DFT results

## sulfur impurity at the CSL Σ9 (221)[1-10] symmetric tilt boundary in fcc iridium, substitutional at an Ir site 1.9 Å from the GB plane, one solute per 0.89 nm²
r2SCAN results
remark: this method missed its lab check
E_seg relative to a substitutional site in bulk Ir (negative if bound): -0.61 eV